Calculated properties

Task: estimate the r²SCAN+rVV10 result for HfO2:Ce (Pca2₁, Ce on 6.25% of cation sites) (Hf30Ce2O64 SQS supercell, one configuration, matched to the polar phase's (111) plane at -3% biaxial strain, own lowest-energy orientation).
Answer: cell volume per cation 32.50 Å^3 and average in-plane stress (positive = tensile, negative = compressive) -13.3 GPa

Q: What does r²SCAN+rVV10 give for Al-doped Pbcn HfO2 (12.5 cat.% Al) with compensating O vacancies on 3.12% of O sites (stress-free, Hf28Al4O62 SQS supercell, one configuration)?
A: The cell volume per cation is 35.29 Å^3.

Q: What does r²SCAN+rVV10 give for Hf0.5Zr0.5O2:Ge (Pca2₁, Ge on 9.38% of cation sites) (stress-free, single Zr15Hf14Ge3O64 special quasirandom structure, collective polarization reversal through the nonpolar tetragonal intermediate)?
A: The transition-state cell volume normalized per cation site is 33.53 Å^3 and the calculated energy band gap (at the transition state) is 4.59 eV.

Task: estimate the r²SCAN+rVV10 result for Mg-Zr co-doped wurtzite Al0.75Sc0.25N with 4.17% Mg and 4.17% Zr on the cation sites (stress-free, Al32Sc12Zr2Mg2N48 SQS supercell, one configuration).
Answer: cell volume per cation 22.98 Å^3, lattice constant ratio (c/a) 1.537 and ⟨u⟩ 0.3937

Q: What does r²SCAN+rVV10 give for Zn-Hf co-doped wurtzite GaN with 4.17% Zn and 4.17% Hf on the cation sites (zero stress, single Ga44Zn2Hf2N48 SQS, lowest-energy unconstrained switching path found, 48 f.u. reversed)?
A: The transition-state cell volume normalized per cation site is 23.54 Å^3, the axial ratio c/a of the saddle-point configuration is 1.642 and the calculated energy band gap (at the transition state) is 2.05 eV.

Q: What does r²SCAN+rVV10 give for Sc-doped polar orthorhombic Hf0.5Zr0.5O2 (Pca2₁) with Sc on 6.25% of cation sites and charge-compensating vacancies on 1.56% of O sites (film orientation (111), +3% biaxial strain, single quasi-random Hf15Zr15Sc2O63 supercell, lowest unconstrained path located for switching 32 formula units)?
A: The transition-state cell volume normalized per cation site is 34.31 Å^3 and the calculated energy band gap (at the transition state) is 4.22 eV.

Q: What does r²SCAN+rVV10 give for monoclinic P21/c Hf0.5Zr0.5O2 (Hf16Zr16O64 SQS supercell, one configuration, matched to the polar phase's (111) plane at -2% biaxial strain, own lowest-energy orientation) (remark: the monoclinic phase is strongly distorted)?
A: The cell volume per cation is 34.49 Å^3 and the average in-plane stress (positive = tensile, negative = compressive) is -3.0 GPa.

Q: What does r²SCAN+rVV10 give for Ca-substituted wurtzite ZnO (8.33% cation-site substitution) ((0001) epitaxial film, +1% biaxial strain, alloy modeled by one Zn44Ca4O48 SQS)?
A: The cell volume per cation is 24.30 Å^3, the lattice constant ratio (c/a) is 1.556, the ⟨u⟩ is 0.3898 and the average in-plane stress (positive = tensile, negative = compressive) is 1.8 GPa.

Task: estimate the r²SCAN+rVV10 result for Lu-doped polar orthorhombic ZrO2 (Pca2₁) with Lu on 6.25% of cation sites and charge-compensating vacancies on 1.56% of O sites ((111) epitaxial film, +2% biaxial strain, alloy modeled by one Zr30Lu2O63 SQS).
Answer: cell volume per cation 34.87 Å^3, average polar anion displacement relative to the fluorite structure 0.241 Å and average in-plane stress (positive = tensile, negative = compressive) 5.9 GPa

Q: What does r²SCAN+rVV10 give for AlN in the flat-layer P6_3/mmc-type hexagonal structure (planarity imposed), 25% of cation sites occupied by Er (stress-free, Al36Er12N48 SQS supercell, one configuration)?
A: The cell volume per cation is 22.85 Å^3 and the lattice constant ratio (c/a) is 1.290.

Task: estimate the r²SCAN+rVV10 result for Al-substituted Pbca ZrO2 (antipolar orthorhombic), Al/(all cations) = 6.25%, compensating O vacancy site fraction = 1.56% (Zr30Al2O63 SQS supercell, one configuration, matched to the polar phase's (001) plane at +3% biaxial strain, own lowest-energy orientation).
Answer: cell volume per cation 34.40 Å^3 and average in-plane stress (positive = tensile, negative = compressive) 10.6 GPa

Q: What does r²SCAN+rVV10 give for polar orthorhombic (Pca21) ZrO2 with Sc on 6.25% of the cation sites and compensating vacancies on 1.56% of the O sites (stress-free, one quasi-random Zr30Sc2O63 cell)?
A: The cell volume per cation is 33.89 Å^3 and the average polar anion displacement relative to the fluorite structure is 0.271 Å.